a free-standing (010) film of 6 cation layers cut from antipolar orthorhombic (Pbca) ZrO2, indexed on a 10.1 × 5.3 × 5.1 Å cell, with 5 H2O taken up on each face per 51 Å² cell; r2SCAN+rVV10 (remark: not checked against measurements); vertical distance from cation layer 1 to cation layer 2, counted from the surface and averaged over the upper and lower faces: 2.648 angstrom; vertical distance from cation layer 2 to cation layer 3, counted from the surface and averaged over the upper and lower faces: 2.631 angstrom; vertical distance from cation layer 3 to cation layer 4, counted from the surface and averaged over the upper and lower faces: 2.632 angstrom
Al2O3 (amorphous, 7.2 surface OH per nm²), F atom (bonded to Hf; one of 3 alike) of intact adsorbed HfF4, coverage 0.90 per nm²; r2SCAN+rVV10 (remark: one small patch, and a learned potential made the glass; the surface is metastable, as it has a lower form; a bond of the surface opens); F-Hf bond distance: 1.92 angstrom; vertical distance above the highest heavy atom of the adsorbate-free surface: 1.9 angstrom
Al2Au in Fm-3m, cubic, jump of one matrix aluminum atom into an adjacent vacant aluminum site, 3.01 Å jump with fractional vector 0, 0, 0.5; DFT-r2SCAN (remark: not checked against measurements); migration barrier: 1.06 eV
gas-phase reaction HCl + cyclo[OSiH2OSiH2OSiH2] → HOSiH2OSiH2OSiH2Cl, second reactant: a molecular model of a siloxane ring of three Si; surface modeled: silica; transition-state theory with Eckart tunneling on ωB97M-V//ωB97X-D3(BJ) (remark: not checked against measurements; part of the path wasn't followed, so the barrier may be higher); log10 of the per-collision reaction probability at 100 °C in the high-pressure limit: -15.2; log10 of the per-collision reaction probability at 200 °C in the high-pressure limit: -12.7; log10 of the per-collision reaction probability at 300 °C in the high-pressure limit: -11.0; log10 of the per-collision reaction probability at 400 °C in the high-pressure limit: -9.8